formula & space group & case & theory & lowest direct r2SCAN+G0W0 bandgap [eV] & minimum direct gap minus fundamental gap from G0W0 on top of r2SCAN [eV] \\
\hline
K2Zn3SiAs4 & C222 & - & G0W0@r2SCAN & 1.23 & 0.00 \\
Rb2AgAs & Cmcm & start: r²SCAN & G0W0@r2SCAN & 2.16 & 0.00 \\
Na3 O2 P1 S2 & No. 8 & start: r²SCAN & G0W0@r2SCAN & 6.58 & 0.59 \\
Na$_{4}$Cr$_{2}$O$_{8}$·3H$_{2}$O & No. 43 & - & G0W0@r2SCAN & 5.94 & 0.01 \\